Calculated properties

According to r2SCAN, RuNi2Y4 (space group C2/m, No. 12) has a volume per atom of 22.4 Å^3/atom.
According to r2SCAN+U, Ta2MnZn2O8 (space group C2/c, No. 15) has a G of 52.2 GPa, an elastic modulus of 140 GPa, a negative ratio of transverse to axial strain of 0.34, a D_calc of 7.48 g cm⁻³, a K of 143 GPa and a universal anisotropy index (5G_V/GR + KV/KR − 6) of 0.63.